## TiMn3RuP4 [C2/m]
r2SCAN+rVV10 results
formation energy: -0.69 eV per atom

## AlRuVO$_5$ [Cc, No. 9]
r2SCAN+U results
calculated band gap: 0.41 eV

## TiSi$_2$N$_4$ [Pnma, No. 62]
r²SCAN results
density: 3.79 g/cm³
cohesive energy: 6.00 eV/atom

## Co$_2$TeBr$_2$ [I-4m2, No. 119]
r2SCAN+rVV10 results
largest atomic moment: 2.31 μB
magnetisation: 0.00 T
lead of parallel spins over the best other order: -137 meV per magnetic atom

## Fe4W2O9 [C2]
r2SCAN+U results
remark: the magnetic order is undecided
largest atomic moment: 3.40 μB
magnetisation: 0.00 T
lead of parallel spins over the best other order: -2.6 meV per magnetic atom

## CrTh$_2$N$_3$ [Immm, No. 71], (001) facet
r²SCAN results
surface energy: 1.48 J/m²

## SbAsTe$_2$Se [Pnma, No. 62]
r2SCAN+rVV10 results
calculated band gap: 0.43 eV

## HfWO5 [P-1]
HSE06+D3 results
formation energy: -2.72 eV per atom

## Be2SnF8 [Pbam]
r²SCAN results
formation energy: -3.10 eV per atom

## tetragonal BaCoS$_2$
r²SCAN results
calculated band gap: 0.00 eV

## La$_3$SbTe$_3$ [R3c, No. 161]
r2SCAN+rVV10 results
magnetic moment: 0.00 μB per atom

## Y$_2$Fe$_2$Al [Immm, No. 71]
r²SCAN results
largest atomic moment: 2.46 μB
magnetisation: 0.00 T
size of the spin polarisation at Fermi level: 0.00 %
lead of parallel spins over the best other order: -52 meV per magnetic atom